Simulation summary

compound & space group & method & result \\
\hline
titanium niobium carbide (TiNbC2) & R-3m, no. 166 & r²SCAN+rVV10 & adhesion energy per unit area on Ni(111) calculated with r2SCAN+rVV10 3.18 J/m²; γ_int with Ni(111) (r²SCAN+rVV10) 1.20 J/m²; wetting ratio Wad/2γ with Ni(111) (r²SCAN+rVV10) 0.64 \\
α-Ta2C & P-3m1 & r²SCAN+rVV10 & adhesion energy per unit area on Ni(111) calculated with r2SCAN+rVV10 5.70 J/m² \\